DFT results

N impurity at the Sigma 11 (113) symmetric tilt boundary about [1-10] in fcc Au (most stable interstitial segregation site, A = 0.71 nm² per solute atom) was studied in r2SCAN meta-GGA (remark: this method missed its lab check), where its segregation energy relative to an interstitial site in bulk Au (negative = favorable segregation) equals -0.36 eV.